According to r2SCAN+rVV10, barium fluorogermanate (BaGeF6) (R-3, #148) has a ρ of 5.08 g cm⁻³, an energy relative to the most stable decomposition products of -129 meV per atom and a cohesion energy of 4.88 eV per atom. When BaGeF6 (R-3m) is measured, the density is 4.56 g/cm³.
According to r2SCAN+rVV10, the (101) surface plane of lithium gallium disulfide (LiGaS2) (I-42d, #122) has a γ_surf of 0.7 J m-2.
According to r²SCAN, Na2Ra2BaHgAs2S2 (P-3m1, #164) has a ρ of 5.30 g cm⁻³, an energy relative to the most stable decomposition products of 21 meV per atom and a cohesion energy of 3.26 eV per atom.
According to r²SCAN, Ti3Cd2B4 (P-3m1, #164) has a weighted surface energy γ̄ (Wulff shape) of 1.62 J m-2, an area fraction of the dominant facet family in the Wulff shape of 48 %, a Wulff shape flatness of 2.3, a particle elongation (Gibbs–Wulff construction) of 1, an equilibrium morphology sphericity of 0.83 and a 5 nm particle formation energy of -0.576 eV per atom.